First-principles data

When palladium substituting for silicon in 4H-SiC (4H polytype, charge -2, spin 1, on the hexagonal site of Si, about C3v symmetry, nucleus: Si with 4 C at 1.80 to 1.90 Å, 3.08 Å from the atom with the most spin, mean of 3 alike) is calculated with HSE (remark: the ground state is unsure; the isotropic part lacks core polarization), the principal ²⁹Si hyperfine value (smallest in size) is -7.70 MHz, the principal ²⁹Si hyperfine value (middle in size) is -7.80 MHz and the principal ²⁹Si hyperfine value (largest in size) is -9.39 MHz.